tetragonal VNi₄Cu₃ (I4/mmm, tetragonal) by DFT (r2SCAN) → DOS at the Fermi level 0.80 per eV per atom